{"compound": "50Ta2O5-30Nb2O5-20Bi2O3 glass (mol%)", "method": "r2SCAN+rVV10", "remark": "a learned potential made the glass", "harmonic specific heat at 500 K [J/(g K)]": 0.370, "harmonic specific heat at 600 K [J/(g K)]": 0.383}